Computed values

DD-RSH-CAM gives a vacancy on the calcium sublattice in Al2 Ba2 Ca1 P4 (C2/m, no. 12) (remark: further charges may be stable) a transition level (2+/0) above E_v of 0.58 eV, a transition level (2+/0) below E_c of 0.54 eV, a transition level (0/2-) above E_v of 0.78 eV and a transition level (0/2-) below E_c of 0.34 eV. r²SCAN with HSE06 band edges predicts that a fluorine-on-oxygen antisite defect in As1 F1 Hg2 O4 (C2/c, no. 15) (site 8f at 0.09 0.06 0.14) has a donor level (+/0) above E_v of 2.18 eV and a donor level (+/0) below E_c of 0.03 eV. DFT-HSE06 gives V on Sn's site in Cd2Sn2AsP3 (C2) an acceptor level (0/-) above E_v of 0.37 eV and an acceptor level (0/-) below E_c of 0.60 eV. r²SCAN with HSE06 band edges gives a hafnium-on-gallium substitution in zinc-blende gallium monoarsenide a donor level (+/0) above E_v of 1.25 eV and a donor level (+/0) below E_c of 0.10 eV.